Calculated properties

crystal; system; method; remark; in-plane stress along the cell's 4.98 Å edge (of the equally strained bulk crystal, positive if tensile) [GPa]; in-plane stress perpendicular to the cell's 4.98 Å edge (of the equally strained bulk crystal, positive if tensile) [GPa]; in-plane shear stress magnitude along the cell's 4.98 Å edge (of the equally strained bulk crystal) [GPa]; surface stress along the cell's 4.98 Å edge (positive if tensile) [N/m]; surface stress perpendicular to the cell's 4.98 Å edge (positive if tensile) [N/m]; magnitude of the shear surface stress along the cell's 4.98 Å edge [N/m]
a free-standing (011) film of 8 cation layers cut from monoclinic (P21/c) ZrO2; at -3% biaxial strain, bare; r2SCAN+rVV10; not checked against measurements; -9.11; -10.95; 1.65; 0.99; 6.05; 0.99